Relaxed structures from a DFT study of Ru(cymene)(chd) adsorbed on Ru(10-15) precovered with 5.9 CO per nm²

They can include metastable forms and reference structures, such as a clean host or a free molecule. Learned potentials proposed many of the starting structures, and made any amorphous part.

A slab (C26H22O10Ru101), relaxed in rev-vdW-DF2 with the first 50 atoms held:
159
Lattice="14.2115 0 0 -6.4626 11.9131 0 0 0 25" pbc="T T F"
Ru 7.378 0.919 6
Ru 6.086 3.301 6
Ru 4.793 5.684 6
Ru 3.501 8.067 6
Ru 2.208 10.449 6
Ru 0.273 0.148 6.134
Ru -1.02 2.53 6.134
Ru -2.312 4.913 6.134
Ru -3.605 7.296 6.134
Ru -4.897 9.678 6.134
Ru 4.793 1.058 6.803
Ru 3.501 3.441 6.803
Ru 2.208 5.824 6.803
Ru 0.916 8.206 6.803
Ru -0.377 10.589 6.803
Ru 11.899 0.287 6.937
Ru 10.607 2.67 6.937
Ru 9.314 5.053 6.937
Ru 8.022 7.435 6.937
Ru 6.729 9.818 6.937
Ru 2.208 1.198 7.607
Ru 0.916 3.581 7.607
Ru -0.377 5.963 7.607
Ru -1.669 8.346 7.607
Ru -2.962 10.729 7.607
Ru 9.314 0.427 7.741
Ru 8.022 2.81 7.741
Ru 6.729 5.192 7.741
Ru 5.437 7.575 7.741
Ru 4.144 9.957 7.741
Ru -0.377 1.338 8.411
Ru -1.669 3.72 8.411
Ru -2.962 6.103 8.411
Ru -4.254 8.485 8.411
Ru -5.547 10.868 8.411
Ru 6.729 0.567 8.544
Ru 5.437 2.949 8.544
Ru 4.144 5.332 8.544
Ru 2.852 7.714 8.544
Ru 1.559 10.097 8.544
Ru 11.25 1.477 9.214
Ru 9.957 3.86 9.214
Ru 8.665 6.242 9.214
Ru 7.372 8.625 9.214
Ru 6.08 11.008 9.214
Ru 4.144 0.706 9.348
Ru 2.852 3.089 9.348
Ru 1.559 5.471 9.348
Ru 0.267 7.854 9.348
Ru -1.026 10.237 9.348
Ru 8.678 1.626 10.033
Ru 7.401 4.01 10.038
Ru 6.082 6.367 10.031
Ru 4.78 8.758 10.017
Ru 3.49 11.161 10.014
Ru 1.573 0.85 10.136
Ru 0.271 3.225 10.125
Ru -1.044 5.606 10.088
Ru -2.317 7.994 10.125
Ru -3.613 10.366 10.118
Ru 6.074 1.767 10.762
Ru 4.789 4.121 10.791
Ru 3.481 6.523 10.809
Ru 2.202 8.901 10.797
Ru 0.899 11.288 10.763
Ru 13.185 0.957 10.941
Ru 11.859 3.353 10.916
Ru 10.588 5.745 10.94
Ru 9.307 8.146 10.935
Ru 8.002 10.507 10.916
Ru 3.482 1.872 11.639
Ru 0.882 6.669 11.568
Ru -0.408 9.046 11.607
Ru -1.725 11.433 11.552
Ru 2.184 4.29 11.668
Ru 6.705 8.227 11.747
Ru 5.386 10.669 11.738
Ru 10.56 1.067 11.819
Ru 9.257 3.472 11.841
Ru 7.964 5.878 11.836
Ru 0.891 2.013 12.326
Ru -0.391 4.4 12.314
Ru -2.93 9.201 12.322
Ru -4.307 11.549 12.365
Ru 6.668 3.635 12.483
Ru 5.365 5.978 12.496
Ru -1.653 6.825 12.461
Ru 2.798 10.75 12.468
Ru 7.959 1.203 12.57
Ru 4.094 8.411 12.627
Ru 12.587 2.169 13.095
Ru 10.015 6.995 13.082
Ru 11.282 4.573 13.184
Ru 8.627 9.27 13.16
Ru 7.406 11.709 13.176
Ru 4.178 3.78 13.273
Ru 1.533 8.552 13.274
Ru 0.174 10.88 13.349
Ru 5.393 1.415 13.37
Ru 2.916 6.197 13.396
C 1.083 4.677 13.519
C 11.219 0.91 13.841
C 9.55 3.68 13.873
C 8.343 6.23 13.871
Ru 6.198 9.459 13.856
C -1.075 7.117 14.225
C 8.109 1.036 14.478
H 5.77 6.364 14.537
C -4.205 11.822 14.536
H -2.781 10.174 14.601
C -3.849 10.43 14.594
H 3.066 0.633 14.658
O 1.447 4.953 14.653
C 4.978 2.663 14.849
C -0.939 11.855 14.767
O 10.92 0.375 14.862
H -0.889 2.688 14.903
O 9.041 3.503 14.922
C 0.843 9.849 14.854
C 0.935 0.345 14.999
H 1.53 2.393 15.022
C 11.626 4.757 15.035
O 7.951 6.043 14.974
C 3.873 8.773 14.95
H -3.499 7.641 15.132
H 3.324 9.711 15.057
C 3.071 7.552 15.183
C -4.738 9.448 15.157
O -0.76 7.257 15.337
C 3.752 6.305 15.384
C 8.122 9.856 15.426
C 7.73 11.26 15.367
C 5.243 6.327 15.53
O 8.239 0.957 15.624
C 5.207 8.842 15.573
C 0.928 1.716 15.662
H 2.093 7.673 15.662
C -4.153 8.229 15.822
C -0.435 2.346 15.874
H 6.854 11.56 15.949
O -1.328 11.657 15.867
O 4.922 2.907 16.008
H 5.612 5.411 16.01
H 3.233 5.558 15.99
O 0.968 9.693 16.017
H 7.567 9.201 16.096
O -2.465 4.854 16.182
H 9.288 7.555 16.211
H 5.327 9.764 16.175
C 5.669 7.583 16.285
H 13.052 1.692 16.379
H -0.348 3.279 16.449
H 6.753 7.559 16.46
H -3.482 8.529 16.646
H 2.663 1.162 16.905
C 1.661 1.6 17.017
H 5.188 7.562 17.284
H 1.778 2.597 17.466
H 1.082 0.972 17.713

A slab (C26H22O10Ru101), relaxed in rev-vdW-DF2 with the first 50 atoms held:
159
Lattice="14.2115 0 0 -6.4626 11.9131 0 0 0 25" pbc="T T F"
Ru 7.378 0.919 6
Ru 6.086 3.301 6
Ru 4.793 5.684 6
Ru 3.501 8.067 6
Ru 2.208 10.449 6
Ru 0.273 0.148 6.134
Ru -1.02 2.53 6.134
Ru -2.312 4.913 6.134
Ru -3.605 7.296 6.134
Ru -4.897 9.678 6.134
Ru 4.793 1.058 6.803
Ru 3.501 3.441 6.803
Ru 2.208 5.824 6.803
Ru 0.916 8.206 6.803
Ru -0.377 10.589 6.803
Ru 11.899 0.287 6.937
Ru 10.607 2.67 6.937
Ru 9.314 5.053 6.937
Ru 8.022 7.435 6.937
Ru 6.729 9.818 6.937
Ru 2.208 1.198 7.607
Ru 0.916 3.581 7.607
Ru -0.377 5.963 7.607
Ru -1.669 8.346 7.607
Ru -2.962 10.729 7.607
Ru 9.314 0.427 7.741
Ru 8.022 2.81 7.741
Ru 6.729 5.192 7.741
Ru 5.437 7.575 7.741
Ru 4.144 9.957 7.741
Ru -0.377 1.338 8.411
Ru -1.669 3.72 8.411
Ru -2.962 6.103 8.411
Ru -4.254 8.485 8.411
Ru -5.547 10.868 8.411
Ru 6.729 0.567 8.544
Ru 5.437 2.949 8.544
Ru 4.144 5.332 8.544
Ru 2.852 7.714 8.544
Ru 1.559 10.097 8.544
Ru 11.25 1.477 9.214
Ru 9.957 3.86 9.214
Ru 8.665 6.242 9.214
Ru 7.372 8.625 9.214
Ru 6.08 11.008 9.214
Ru 4.144 0.706 9.348
Ru 2.852 3.089 9.348
Ru 1.559 5.471 9.348
Ru 0.267 7.854 9.348
Ru -1.026 10.237 9.348
Ru 8.677 1.627 10.032
Ru 7.398 4.006 10.04
Ru 6.085 6.366 10.029
Ru 4.781 8.76 10.003
Ru 3.489 11.16 10.015
Ru 1.567 0.844 10.148
Ru 0.266 3.22 10.126
Ru -1.037 5.605 10.107
Ru -2.317 7.993 10.133
Ru -3.618 10.367 10.121
Ru 6.072 1.764 10.761
Ru 4.793 4.114 10.79
Ru 3.498 6.53 10.777
Ru 2.202 8.909 10.795
Ru 0.894 11.289 10.764
Ru 13.182 0.965 10.946
Ru 11.886 3.366 10.94
Ru 10.598 5.739 10.941
Ru 9.305 8.142 10.934
Ru 8.002 10.509 10.915
Ru 3.47 1.871 11.631
Ru 2.18 4.268 11.599
Ru 0.885 6.667 11.577
Ru -0.409 9.046 11.604
Ru -1.733 11.425 11.552
Ru 5.374 10.653 11.749
Ru 10.56 1.073 11.814
Ru 9.257 3.471 11.846
Ru 7.953 5.872 11.832
Ru 6.693 8.222 11.751
Ru 0.895 2.034 12.331
Ru -2.947 9.198 12.327
Ru -0.339 4.424 12.449
Ru -4.322 11.55 12.382
Ru 6.663 3.627 12.486
Ru 5.354 5.977 12.489
Ru -1.654 6.836 12.471
Ru 2.798 10.759 12.467
Ru 7.949 1.204 12.571
Ru 4.079 8.407 12.624
Ru 12.577 2.165 13.11
Ru 9.993 6.981 13.086
Ru 8.623 9.257 13.146
Ru 11.269 4.567 13.207
Ru 7.385 11.704 13.173
Ru 4.113 3.788 13.263
Ru 2.86 6.158 13.268
Ru 1.539 8.533 13.271
Ru 5.365 1.412 13.363
Ru 0.163 10.877 13.352
C 11.191 0.903 13.824
C 9.522 3.689 13.875
C 8.288 6.233 13.851
Ru 6.173 9.43 13.855
C 0.305 4.698 14.187
C -1.262 7.305 14.246
C 8.067 1.037 14.482
H 5.649 6.164 14.531
C -3.965 10.382 14.646
C -4.338 11.773 14.585
H 2.923 0.591 14.727
H -2.895 10.14 14.664
C -1.002 11.831 14.741
O 10.873 0.355 14.834
C 4.861 2.618 14.837
O 8.993 3.519 14.917
O 7.866 6.061 14.946
C 3.694 8.616 14.897
C 0.782 9.847 14.862
C 0.792 0.27 15.052
H 1.283 2.344 15.11
H -1.221 2.4 15.114
C 11.541 4.795 15.065
C 2.901 7.386 15.141
H -3.656 7.54 15.148
H 3.15 9.547 15.066
C -4.847 9.386 15.195
O 0.647 4.878 15.289
C 3.583 6.132 15.311
O -1.073 7.54 15.371
C 7.596 11.162 15.392
C 5.077 6.179 15.505
C 5.058 8.71 15.475
C 8.004 9.769 15.456
O 8.187 0.966 15.631
H 1.914 7.489 15.61
C 0.747 1.619 15.757
O -1.425 11.617 15.827
H 3.048 5.361 15.874
C -4.263 8.163 15.851
H 6.699 11.449 15.945
C -0.645 2.153 16.046
O 4.742 2.847 15.995
H 5.436 5.283 16.03
O 0.909 9.662 16.02
H 7.451 9.101 16.117
H 5.151 9.625 16.096
O -2.58 4.914 16.213
C 5.501 7.459 16.219
H 9.176 7.511 16.273
H 6.583 7.429 16.404
H 12.938 1.45 16.61
H -0.595 3.096 16.604
H -3.55 8.453 16.64
H 2.559 1.149 16.923
C 1.534 1.511 17.081
H 5.01 7.471 17.213
H 1.594 2.498 17.562
H 1.024 0.821 17.772

A slab (C26H22O10Ru101), relaxed in rev-vdW-DF2 with the first 50 atoms held:
159
Lattice="14.2115 0 0 -6.4626 11.9131 0 0 0 25" pbc="T T F"
Ru 7.378 0.919 6
Ru 6.086 3.301 6
Ru 4.793 5.684 6
Ru 3.501 8.067 6
Ru 2.208 10.449 6
Ru 0.273 0.148 6.134
Ru -1.02 2.53 6.134
Ru -2.312 4.913 6.134
Ru -3.605 7.296 6.134
Ru -4.897 9.678 6.134
Ru 4.793 1.058 6.803
Ru 3.501 3.441 6.803
Ru 2.208 5.824 6.803
Ru 0.916 8.206 6.803
Ru -0.377 10.589 6.803
Ru 11.899 0.287 6.937
Ru 10.607 2.67 6.937
Ru 9.314 5.053 6.937
Ru 8.022 7.435 6.937
Ru 6.729 9.818 6.937
Ru 2.208 1.198 7.607
Ru 0.916 3.581 7.607
Ru -0.377 5.963 7.607
Ru -1.669 8.346 7.607
Ru -2.962 10.729 7.607
Ru 9.314 0.427 7.741
Ru 8.022 2.81 7.741
Ru 6.729 5.192 7.741
Ru 5.437 7.575 7.741
Ru 4.144 9.957 7.741
Ru -0.377 1.338 8.411
Ru -1.669 3.72 8.411
Ru -2.962 6.103 8.411
Ru -4.254 8.485 8.411
Ru -5.547 10.868 8.411
Ru 6.729 0.567 8.544
Ru 5.437 2.949 8.544
Ru 4.144 5.332 8.544
Ru 2.852 7.714 8.544
Ru 1.559 10.097 8.544
Ru 11.25 1.477 9.214
Ru 9.957 3.86 9.214
Ru 8.665 6.242 9.214
Ru 7.372 8.625 9.214
Ru 6.08 11.008 9.214
Ru 4.144 0.706 9.348
Ru 2.852 3.089 9.348
Ru 1.559 5.471 9.348
Ru 0.267 7.854 9.348
Ru -1.026 10.237 9.348
Ru 8.675 1.63 10.033
Ru 7.391 4.012 10.03
Ru 6.087 6.357 10.033
Ru 4.78 8.758 10.019
Ru 3.494 11.15 10.009
Ru 1.566 0.843 10.137
Ru 0.269 3.226 10.128
Ru -1.042 5.603 10.093
Ru -2.314 7.996 10.125
Ru -3.609 10.367 10.12
Ru 6.081 1.743 10.767
Ru 4.77 4.13 10.783
Ru 3.483 6.524 10.811
Ru 2.199 8.905 10.796
Ru 0.901 11.306 10.773
Ru 13.189 0.952 10.939
Ru 11.864 3.344 10.916
Ru 10.599 5.737 10.939
Ru 9.312 8.141 10.931
Ru 8.008 10.505 10.918
Ru 3.47 1.879 11.599
Ru 0.885 6.666 11.564
Ru -0.401 9.05 11.611
Ru -1.727 11.447 11.579
Ru 2.179 4.289 11.677
Ru 6.711 8.215 11.743
Ru 5.391 10.665 11.733
Ru 10.551 1.063 11.791
Ru 9.263 3.468 11.814
Ru 7.975 5.874 11.853
Ru 0.883 2.007 12.33
Ru -0.402 4.39 12.326
Ru -2.923 9.206 12.315
Ru -4.303 11.545 12.386
Ru 7.967 1.204 12.493
Ru 5.373 5.998 12.497
Ru -1.63 6.833 12.461
Ru 2.772 10.766 12.471
Ru 6.679 3.608 12.575
Ru 4.105 8.405 12.621
Ru 12.565 2.138 13.108
Ru 10.043 7.002 13.071
Ru 11.274 4.564 13.19
Ru 8.632 9.263 13.153
Ru 7.396 11.69 13.174
Ru 4.131 3.804 13.274
Ru 1.542 8.563 13.271
Ru 5.382 1.381 13.388
Ru 2.915 6.206 13.39
Ru 0.213 10.938 13.358
C 1.089 4.619 13.527
C 11.213 0.784 13.775
C 9.805 3.301 13.825
C 8.405 6.2 13.88
Ru 6.198 9.433 13.856
C -1.003 7.116 14.209
C 6.866 3.545 14.473
H 5.798 6.299 14.587
H -2.753 10.333 14.643
C -3.837 10.512 14.624
C -4.284 11.87 14.582
H 2.941 0.722 14.707
O 1.456 4.907 14.655
O 10.841 0.228 14.765
C 4.406 2.418 14.759
H -0.926 2.781 14.836
O 9.445 2.764 14.817
C 0.933 9.901 14.836
C 5.766 0.089 14.88
C 0.823 0.312 15.024
C 11.523 4.875 15.041
O 8.049 6.044 15.002
C 3.911 8.768 14.959
H -3.39 7.692 15.067
C -4.681 9.46 15.135
H 3.374 9.711 15.056
H 1.378 2.363 15.237
C 3.091 7.555 15.174
O -0.658 7.25 15.313
C 3.752 6.299 15.385
C 8.156 9.783 15.404
C 7.675 11.159 15.358
O 6.968 3.536 15.627
C 5.242 6.302 15.565
H 2.111 7.69 15.645
C 5.235 8.818 15.596
C 0.712 1.647 15.752
C -0.681 2.255 15.809
C -4.042 8.257 15.777
O 4.007 2.564 15.87
H 3.211 5.56 15.981
O 1.086 9.736 15.997
H 6.789 11.404 15.951
O -0.951 11.842 16.023
H 12.734 1.552 16.083
H 5.576 5.395 16.08
H 7.637 9.08 16.053
O -2.608 5.025 16.186
H 9.43 7.56 16.185
H 5.363 9.737 16.197
C 5.676 7.557 16.312
H -0.712 3.096 16.518
H 6.759 7.517 16.498
H -3.356 8.57 16.584
H 2.258 0.996 17.17
C 1.259 1.453 17.182
H 5.189 7.552 17.308
H 1.342 2.426 17.689
H 0.583 0.811 17.769

A slab (C26H22O10Ru101), relaxed in rev-vdW-DF2 with the first 50 atoms held:
159
Lattice="14.2115 0 0 -6.4626 11.9131 0 0 0 25" pbc="T T F"
Ru 7.378 0.919 6
Ru 6.086 3.301 6
Ru 4.793 5.684 6
Ru 3.501 8.067 6
Ru 2.208 10.449 6
Ru 0.273 0.148 6.134
Ru -1.02 2.53 6.134
Ru -2.312 4.913 6.134
Ru -3.605 7.296 6.134
Ru -4.897 9.678 6.134
Ru 4.793 1.058 6.803
Ru 3.501 3.441 6.803
Ru 2.208 5.824 6.803
Ru 0.916 8.206 6.803
Ru -0.377 10.589 6.803
Ru 11.899 0.287 6.937
Ru 10.607 2.67 6.937
Ru 9.314 5.053 6.937
Ru 8.022 7.435 6.937
Ru 6.729 9.818 6.937
Ru 2.208 1.198 7.607
Ru 0.916 3.581 7.607
Ru -0.377 5.963 7.607
Ru -1.669 8.346 7.607
Ru -2.962 10.729 7.607
Ru 9.314 0.427 7.741
Ru 8.022 2.81 7.741
Ru 6.729 5.192 7.741
Ru 5.437 7.575 7.741
Ru 4.144 9.957 7.741
Ru -0.377 1.338 8.411
Ru -1.669 3.72 8.411
Ru -2.962 6.103 8.411
Ru -4.254 8.485 8.411
Ru -5.547 10.868 8.411
Ru 6.729 0.567 8.544
Ru 5.437 2.949 8.544
Ru 4.144 5.332 8.544
Ru 2.852 7.714 8.544
Ru 1.559 10.097 8.544
Ru 11.25 1.477 9.214
Ru 9.957 3.86 9.214
Ru 8.665 6.242 9.214
Ru 7.372 8.625 9.214
Ru 6.08 11.008 9.214
Ru 4.144 0.706 9.348
Ru 2.852 3.089 9.348
Ru 1.559 5.471 9.348
Ru 0.267 7.854 9.348
Ru -1.026 10.237 9.348
Ru 8.673 1.632 10.031
Ru 7.387 4.009 10.031
Ru 6.089 6.356 10.03
Ru 4.781 8.761 10.003
Ru 3.493 11.15 10.011
Ru 1.562 0.838 10.147
Ru 0.266 3.22 10.125
Ru -1.036 5.605 10.109
Ru -2.315 7.995 10.132
Ru -3.613 10.368 10.123
Ru 6.079 1.742 10.767
Ru 4.775 4.124 10.783
Ru 3.499 6.532 10.779
Ru 2.199 8.914 10.793
Ru 0.897 11.307 10.773
Ru 13.187 0.958 10.943
Ru 11.89 3.355 10.942
Ru 10.611 5.73 10.941
Ru 9.31 8.137 10.931
Ru 8.007 10.505 10.917
Ru 3.458 1.88 11.594
Ru 2.174 4.269 11.609
Ru 0.889 6.664 11.576
Ru -0.402 9.051 11.608
Ru -1.736 11.442 11.577
Ru 6.699 8.212 11.747
Ru 5.38 10.648 11.746
Ru 10.554 1.07 11.785
Ru 9.26 3.471 11.818
Ru 7.961 5.869 11.848
Ru 0.888 2.026 12.33
Ru -2.937 9.201 12.322
Ru -0.355 4.408 12.449
Ru -4.319 11.546 12.397
Ru 7.961 1.208 12.493
Ru 5.361 6 12.489
Ru -1.632 6.845 12.467
Ru 2.771 10.776 12.472
Ru 6.672 3.6 12.577
Ru 4.091 8.404 12.616
Ru 12.557 2.13 13.119
Ru 10.02 6.984 13.076
Ru 8.628 9.249 13.143
Ru 11.263 4.555 13.216
Ru 7.377 11.686 13.175
Ru 4.056 3.817 13.26
Ru 2.855 6.174 13.268
Ru 1.544 8.554 13.269
Ru 5.355 1.384 13.38
Ru 0.199 10.939 13.358
C 11.197 0.775 13.763
C 9.788 3.295 13.829
C 8.35 6.2 13.864
Ru 6.177 9.403 13.856
C 0.271 4.631 14.205
C -1.17 7.296 14.23
C 6.829 3.517 14.477
H 5.649 6.096 14.588
C -4.397 11.808 14.622
O 10.813 0.203 14.741
C 4.316 2.396 14.722
H -2.849 10.282 14.687
C -3.933 10.45 14.666
H 2.818 0.667 14.768
O 9.417 2.75 14.813
C 0.876 9.902 14.844
C 5.688 0.066 14.86
C 3.744 8.627 14.902
O 7.96 6.056 14.976
C 0.707 0.226 15.075
H -1.242 2.498 15.059
C 11.44 4.888 15.071
C 2.916 7.416 15.128
H -3.539 7.571 15.067
H 3.219 9.57 15.056
C -4.768 9.39 15.169
H 1.195 2.286 15.324
O 0.601 4.774 15.314
C 3.562 6.146 15.316
O -0.937 7.517 15.35
C 8.062 9.688 15.425
C 7.566 11.054 15.38
C 5.054 6.154 15.545
C 5.095 8.685 15.503
O 6.917 3.506 15.632
H 1.928 7.545 15.59
O 3.886 2.526 15.824
C -4.129 8.18 15.796
C 0.584 1.531 15.852
H 2.994 5.392 15.871
C -0.828 2.072 16.015
O 1.024 9.721 16.002
H 6.665 11.285 15.953
O -1.076 11.79 15.988
H 5.365 5.262 16.105
H 7.54 8.966 16.054
H 5.202 9.595 16.127
O -2.72 5.043 16.217
C 5.506 7.428 16.25
H 9.345 7.513 16.255
H 12.658 1.332 16.379
H 6.586 7.37 16.44
H -3.384 8.482 16.551
H -0.838 2.935 16.696
H 2.229 0.912 17.172
C 1.21 1.317 17.246
H 5.014 7.46 17.244
H 0.596 0.621 17.84
H 1.268 2.274 17.784

A slab (C26H22O10Ru101), relaxed in rev-vdW-DF2 with the first 50 atoms held:
159
Lattice="14.2115 0 0 -6.4626 11.9131 0 0 0 25" pbc="T T F"
Ru 7.378 0.919 6
Ru 6.086 3.301 6
Ru 4.793 5.684 6
Ru 3.501 8.067 6
Ru 2.208 10.449 6
Ru 0.273 0.148 6.134
Ru -1.02 2.53 6.134
Ru -2.312 4.913 6.134
Ru -3.605 7.296 6.134
Ru -4.897 9.678 6.134
Ru 4.793 1.058 6.803
Ru 3.501 3.441 6.803
Ru 2.208 5.824 6.803
Ru 0.916 8.206 6.803
Ru -0.377 10.589 6.803
Ru 11.899 0.287 6.937
Ru 10.607 2.67 6.937
Ru 9.314 5.053 6.937
Ru 8.022 7.435 6.937
Ru 6.729 9.818 6.937
Ru 2.208 1.198 7.607
Ru 0.916 3.581 7.607
Ru -0.377 5.963 7.607
Ru -1.669 8.346 7.607
Ru -2.962 10.729 7.607
Ru 9.314 0.427 7.741
Ru 8.022 2.81 7.741
Ru 6.729 5.192 7.741
Ru 5.437 7.575 7.741
Ru 4.144 9.957 7.741
Ru -0.377 1.338 8.411
Ru -1.669 3.72 8.411
Ru -2.962 6.103 8.411
Ru -4.254 8.485 8.411
Ru -5.547 10.868 8.411
Ru 6.729 0.567 8.544
Ru 5.437 2.949 8.544
Ru 4.144 5.332 8.544
Ru 2.852 7.714 8.544
Ru 1.559 10.097 8.544
Ru 11.25 1.477 9.214
Ru 9.957 3.86 9.214
Ru 8.665 6.242 9.214
Ru 7.372 8.625 9.214
Ru 6.08 11.008 9.214
Ru 4.144 0.706 9.348
Ru 2.852 3.089 9.348
Ru 1.559 5.471 9.348
Ru 0.267 7.854 9.348
Ru -1.026 10.237 9.348
Ru 8.64 1.615 9.985
Ru 7.358 4.01 10.011
Ru 6.08 6.378 10.028
Ru 4.783 8.757 10.003
Ru 3.484 11.144 10.02
Ru 1.566 0.85 10.131
Ru 0.278 3.238 10.117
Ru -1.022 5.609 10.118
Ru -2.3 7.994 10.144
Ru -3.601 10.384 10.149
Ru 6.088 1.765 10.77
Ru 4.769 4.142 10.753
Ru 3.489 6.532 10.786
Ru 2.224 8.895 10.81
Ru 0.905 11.304 10.8
Ru 13.181 1.002 10.931
Ru 11.881 3.35 10.927
Ru 10.592 5.723 10.948
Ru 9.284 8.138 10.935
Ru 8.015 10.516 10.91
Ru 3.464 1.875 11.613
Ru 2.179 4.27 11.627
Ru 0.908 6.628 11.621
Ru -1.708 11.416 11.622
Ru 10.63 1.088 11.691
Ru 9.267 3.543 11.721
Ru 6.713 8.232 11.726
Ru -0.395 9.034 11.675
Ru 5.377 10.685 11.714
Ru 7.942 5.872 11.817
Ru 0.877 2.055 12.324
Ru -2.991 9.17 12.327
Ru -1.728 6.745 12.366
Ru -4.295 11.543 12.392
Ru -0.397 4.37 12.46
Ru 5.321 5.988 12.505
Ru 2.831 10.77 12.476
Ru 6.645 3.628 12.561
Ru 8.045 1.275 12.678
Ru 4.15 8.377 12.688
Ru 9.946 6.953 13.113
Ru 8.647 9.328 13.134
Ru 7.351 11.766 13.109
Ru 12.543 2.149 13.158
C 9.791 2.217 13.179
Ru 11.209 4.577 13.22
Ru 5.359 1.389 13.325
Ru 4.07 3.755 13.312
Ru 2.835 6.136 13.317
Ru 1.621 8.586 13.342
Ru 0.262 10.973 13.384
C -0.165 7.794 13.474
C 8.126 6.404 13.821
Ru 6.133 9.588 13.85
O 10.605 2.571 14.133
C -0.155 4.475 14.33
O -0.943 7.331 14.324
C 8.032 0.309 14.444
C 6.995 3.54 14.436
H -2.584 9.3 14.736
C -4.445 11.356 14.67
C 10.742 5.453 14.849
H -3.439 11.767 14.819
C 0.903 0.352 14.874
O 7.564 6.361 14.868
C 4.232 8.831 14.871
H 1.148 1.416 14.976
C 3.255 3.447 14.967
H 4.618 9.904 15.019
C -4.63 9.956 15.042
C -0.197 10.306 15.079
C 5.161 1.213 15.185
C 2.772 8.974 15.151
H 11.059 0.149 15.302
H 12.943 1.866 15.321
C 2.826 6.493 15.406
C 2.084 7.753 15.412
C 8.283 9.507 15.439
C 7.38 11.833 15.366
O 8.485 0.369 15.538
O -0.014 4.526 15.484
H 4.867 5.754 15.505
C -3.409 9.193 15.469
O 7.268 3.527 15.561
H -3.61 8.125 15.619
H 2.416 9.903 15.605
C 7.166 10.412 15.633
H 5.973 7.758 15.693
H 2.222 5.651 15.771
H 1.098 7.779 15.884
C 4.898 7.896 15.893
H 8.215 8.511 15.886
C 12.951 0.971 16.012
O 2.739 3.221 15.989
O 10.576 5.737 15.97
C 4.235 6.517 15.991
C 11.509 0.531 16.23
O -0.367 9.938 16.17
O 5.03 1.085 16.333
H -3.018 9.601 16.419
H 6.468 10.157 16.438
H 10.892 1.376 16.562
H 4.825 8.411 16.872
H 4.982 11.664 17.006
H 4.181 6.216 17.054
H 0.379 1.879 17.166
C -0.629 1.471 17.323
H 12.958 2.26 17.766
H 13.652 0.641 18.043
